Calculated properties

orthorhombic Si4C3Ge [No. 25], under 12 GPa by r2SCAN (remark: without LO-TO splitting) → top zone-centre optical mode 868 cm-1
trigonal Hg2Cd4STe5 [No. 156], (0001) plane strained biaxially by +2% by Stillinger-Weber (force field) (remark: without LO-TO splitting) → top zone-centre optical mode 299 cm-1
monoclinic Pt2SnTiSe8 [No. 10] by r2SCAN+rVV10 (remark: without LO-TO splitting) → top zone-centre optical mode 243 cm-1
Sr3Ga2S6 [I4/mmm] by HSE06 (remark: without LO-TO splitting) → top zone-centre optical mode 417 cm-1